Calculated properties

1. MoAlB MAB phase (Cmcm, no. 63), Al_B^{0} defect, 30-site supercell, all Δμ = 0 relative to the elemental phases: PET-OMAD-S (machine-learned potential) formation energy 2.74 eV
2. wurtzite ZnS(10-10) slab, film 16.7 angstroms in thickness: WC electron affinity 4.05 eV [measured: ZnS (cubic, F-43m): electron affinity 3.9 eV (298 K)]
3. Au3Cd(111) slab (Pm-3m, no. 221), film 7.3 angstroms in thickness: GGA-PBE mean distance to the nearest neighbour 2.969 Å, distance between the film's outermost nuclei 5.210 Å, shortest distance between two atoms 2.964 Å
4. MoTi (Pm-3m), neutral Mo vacancy, 32-atom cell: GGA-PBEsol density of states within about 0.4 eV of the Fermi level 1.421 states/eV per atom